Calculated properties

We ran rev-vdW-DF2//r2SCAN+rVV10 on the reaction Ga(CH3)3(g) → Ga(CH3)2* + CH3* (dissociative adsorption) at neighbouring atoms of two dimers in one row (bare Si and bare Si) on otherwise H-covered Si(001)-2×1 (2.36 nm² cell) (remark: not checked against measurements) and found that its adsorption energy before reaction (negative if bound) is -0.88 eV and its reaction energy (from the separated reactants to the product) is -2.98 eV.